Ti$_2$AuSi$_2$ (P4/mbm) was studied in DFT (r2SCAN), where its unscreened Drude ħω_p equals 2.73 eV, its smallest principal Drude plasma energy ħω_p equals 2.49 eV, its energy of the lowest-lying plasmon equals 17.92 eV, its solar absorptance α$_s$ (opaque) equals 48 %, its fraction of daylight transmitted by a 10-nm-thick film equals 26 % and its energy width ΔE of the hyperbolic window equals 0.00 eV. Within r²SCAN+rVV10 shifted to the HSE06 gap, Cs$_3$TmSc$_2$Te$_6$ (C2/m) is found to have a refractive index in the long-wavelength limit of 2.57, an optical dielectric constant of 6.61, a refractive index at 589 nm of 2.99, a Δn(λ → ∞) of 0.151, a Δn(589 nm) of 0.369 and a photon energy hν at the 1 per micron onset of direct absorption of 2.36 eV. TlMo6S8 (R-3) was studied in DFT (r2SCAN), where its mean atoms-in-molecules (AIM) charge on Tl equals 0.71 e, its mean atoms-in-molecules (AIM) charge on Mo equals 1.05 e and its mean atoms-in-molecules (AIM) charge on S equals -0.88 e. Within DFT (r2SCAN), Zr3RhPd2 (Cmmm) is found to have a real permittivity ε′ at 633 nm of -7.1 and an imaginary relative permittivity (2nk) at 633 nm of 11. Within DFT (r2SCAN), Y$_2$RuAuAl$_4$ (Amm2) is found to have an Y 4d contribution to N(E$_F$) in states per eV per Y atom of 0.77, a Ru 4d contribution to N(E$_F$) in states per eV per Ru atom of 0.68, an Au 5d contribution to N(E$_F$) in states per eV per Au atom of 0.083 and an Al 3p contribution to N(E$_F$) in states per eV per Al atom of 0.38. Within DFT (r2SCAN), Hf4C2SbS (P-6m2) is found to have a CIE L* of 77, an a* (CIELAB colour) of 3, a b* (CIELAB color) of 8 and a metric chroma C*$_{ab}$ of 8. Within hybrid DFT (HSE06), BaGa$_2$Te$_4$ (P4/nbm) is found to have a calculated bandgap energy of 1.15 eV. UCTe (P4/nmm) was studied in DFT (r2SCAN), where its nearest-neighbour U–C distance equals 2.27 Å and its nearest-neighbour U–Te distance equals 3.20 Å. Within DFT (r2SCAN), Na$_3$PaS$_4$ (P2/c) is found to have a nearest-neighbour Pa–S distance of 2.57 Å and a nearest-neighbour Na–S distance of 2.80 Å. CoIr$_3$ (P-6m2) was studied in DFT (r2SCAN), where its volume scaling exponent of the magnetic moment equals 1.02 and its bulk modulus −V(∂P/∂V) equals 326 GPa. NaTl2CdCl5 (Cmc21) was studied in r²SCAN+rVV10, where its electric field gradient V$_{zz}$ at Na equals -1.08 ×10²¹ V/m², its η$_Q$(Na) equals 0.71, its magnitude of the Na quadrupole coupling constant equals 2.73 MHz, its frequency of the uppermost Na NQR line equals 1.47 MHz, its electric field gradient V$_{zz}$ at Cd equals 3.61 ×10²¹ V/m² and its η$_Q$(Cd) equals 0.64. Within DFT (r2SCAN), Sc$_8$CSe$_3$S$_3$ (R-3m) is found to have a frequency of the uppermost S NQR line of 0.690 MHz.